Simulation summary

| Formula | System | Functional | Remark | Result |
|---|---|---|---|---|
| conversion of adsorbed CH2C(O)CHC(CH)O and adsorbed oxygen into adsorbed CH2C(O)CHC(C)O and adsorbed OH on Ru(0001) | - | optB88-vdW//rev-vdW-DF2 | not checked against measurements | reaction energy (each species adsorbed separately) 0.54 eV |
| clean (110) facet of W | reaction HCOOH → CHO2* + H* (by C-H scission), supercell area of 1.13 nm² | r2SCAN+rVV10 | not checked against measurements | reaction energy (from the separated reactants to the adsorbed products) -2.57 eV |
| amorphous HfO2 with 6.7 OH per nm² | reaction O-H* + HfCp(NMe2)3 → O-Hf(C5H5)(NMe2)2* + HNMe2 (HfCp(NMe2)3 = (cyclopentadienyl)tris(dimethylamido)hafnium) at a full inhibitor layer of trichloro(propyl)silane (bound by Si(nPr)Cl3 + H* → SiC3H7Cl2* + HCl; 2.5 per nm²), 1.19 nm² cell | rev-vdW-DF2//r2SCAN+rVV10 | not checked against measurements; one patch of a glass that a learned potential made | reaction energy (from the separated reactants to the separated products) 1.47 eV |
| elementary step CH3OH* + * → CH3O* + H* on Mo(111) | - | r2SCAN+rVV10//rev-vdW-DF2 | not checked against measurements | reaction energy (each species adsorbed separately) -1.26 eV |
| Ge(110) surface with all other surface sites capped by H | reaction Cl* + H* → HCl(g) (recombinative desorption) at two bonded surface atoms (Ge-Cl and Ge-H), surface supercell of 1.36 nm² | r2SCAN+rVV10 | not checked against measurements | reaction energy (to the separated products) 2.13 eV; reaction energy (to the adsorbed products, before desorption) 1.86 eV; desorption energy of the gaseous product 0.27 eV |
| NH2/NH-terminated β-Si3N4(0001) (6.0 and 6.0 nm⁻², respectively) | etch step (*N)2(*NH)SiF + SF4(g) → (*N)2SiF2 + *NH(SF3) (SF4 breaking the Si-N back bond (to *NH)), cell area 1.50 nm² | HSE06-D3(BJ)//r2SCAN+rVV10 | not checked against measurements | reaction energy (from the separated reactants to the product) 3.24 eV |
| amorphous SiO2 with 4.1 OH per nm² | reaction O-[C5H13O2Si]* + MoCl5 → O-MoCl4* + [C5H13O2Si]Cl at a full inhibitor layer of trimethoxy(propyl)silane (bound by Si(nPr)(OMe)3 + H* → SiC5H13O2* + CH4O; 2.8 per nm²), 1.45 nm² cell | HSE06-D3(BJ)//r2SCAN+rVV10 | not checked against measurements; one patch of a glass that a learned potential made; the separated products may be too high; the slab has a lower form | reaction energy (from the separated reactants to the separated products) -0.36 eV |
| hydroxylated (-111) surface of monoclinic ZrO2, with 4.5 bridging OH groups per nm² | reaction O-H* + HfCp2Cl2 → O-Hf(C5H5)Cl2* + CpH (HfCp2Cl2 = dichlorobis(cyclopentadienyl)hafnium), supercell area of 1.33 nm² | optB88-vdW//r2SCAN+rVV10 | not checked against measurements; other bonds change too | reaction energy (from the separated reactants to the separated products) -1.73 eV |
| elementary step SiHCl* + * → SiCl* + H* on Rh(211) | - | optB88-vdW//rev-vdW-DF2 | not checked against measurements | reaction energy (each species adsorbed separately) -1.24 eV |
| amorphous Al2O3 with 7.2 OH per nm² | reaction O-H* + Mo(PhEt)2 → O-Mo(PhEt)(PhEt·H)* (Mo(PhEt)2 = bis(ethylbenzene)molybdenum) at a full inhibitor layer of acetylacetone (enol) (bound by Hacac + OH* → C5H7O2* + H2O; 3.6 per nm²), less one molecule per cell,, 1.11 nm² cell | HSE06-D3(BJ)//r2SCAN+rVV10 | not checked against measurements; one patch of a glass that a learned potential made; the slab has a lower form | reaction energy (from the separated reactants to the adsorbed products) 1.48 eV |
| reaction Ti(CH3CH(CH3)OH)(CH3CH(CH3)O)3N* → Ti(CH3CH(CH3)O)3N* + CH3CH(CH3)OH* on N/Ti-terminated TiN(100) | - | r2SCAN+rVV10//rev-vdW-DF2 | this method puts whole depositions too far uphill | reaction energy (each species adsorbed separately) 0.11 eV |
| the reaction CCHCCHCO* → CHCCHC* + CO* on Ir(111) | - | RPBE//rev-vdW-DF2 | not checked against measurements | reaction energy (each species adsorbed separately) -0.75 eV |
| reaction Si3H8* + Br* → SiH3SiH2SiH2* + HBr* on Si-terminated C54-TiSi2(111) precovered with 8.8 Br per nm² | A = 1.36 nm² | RPBE//rev-vdW-DF2 | not checked against measurements; the surface itself rearranges; the layer rearranges into a lower form than its reference; it may split as it lands; an adsorbed state may be short-lived; the layer rearranges into a higher form than its reference, and a lower one may exist; the layer has a lower arrangement that the search missed; the search may have missed a lower arrangement of the layer; may include a further rebuilding of the surface; the layer is metastable | reaction energy (each species adsorbed separately) 0.98 eV |
| dissociation of adsorbed MoNF5 into adsorbed MoNF4 and F on Mo/N-terminated β-Mo2N(001) | - | RPBE//rev-vdW-DF2 | this method puts whole depositions too far uphill | reaction energy (each species adsorbed separately) -1.82 eV |
| amorphous InGaZnO4 with 6.9 OH per nm² | reaction O-[C3H9Si]* + Hf(NMe2)4 → O-Hf(NMe2)3* + [C3H9Si]NMe2 (Hf(NMe2)4 = tetrakis(dimethylamido)hafnium) at a full inhibitor layer of (dimethylamino)trimethylsilane (bound by SiMe3(NMe2) + H* → SiC3H9* + C2H7N; 3.4 per nm²), 1.16 nm² cell | optB88-vdW//r2SCAN+rVV10 | not checked against measurements; one patch of a glass that a learned potential made; the slab has a lower form | reaction energy (from the separated reactants to the adsorbed products) 1.24 eV; reaction energy (from the separated reactants to the separated products) 0.22 eV |
| reaction Ta(CH2)* → Ta* + CH2* on Si-terminated TaSi2(10-12) | - | optB88-vdW//rev-vdW-DF2 | this method puts whole depositions too far uphill; the surface itself rearranges | reaction energy (each species adsorbed separately) 0.32 eV |
| (2×1)-reconstructed Si0.5Ge0.5(100) surface with each dimer atom terminated by one hydrogen atom | etch step (*Si)Ge(OH)3 + H2O(g) → *SiH + Ge(OH)4(g) (H2O breaking the last Ge-Si back bond; once the site has reacted with 2 H2O), four-coordinate Ge site, Ge-O = 1.78/1.79/1.80 Å and Ge-Si = 2.39 Å in the initial state, 2.39 Å bond dissociates, 1.22 nm² periodic cell | rev-vdW-DF2//r2SCAN+rVV10 | not checked against measurements; may include the relief of strain in an etched pit; one random arrangement of the alloy | reaction energy (from the separated reactants to the separated products) 0.23 eV; reaction energy (from the separated reactants to the adsorbed products, before desorption) -0.18 eV; desorption energy of the gaseous product 0.41 eV |